Task: estimate the PBEsol result for 2H-SiC in P63mc, No. 186 (starting prototype: wurtzite).
Answer: total-energy difference E − E_R3m 2.81 meV/atom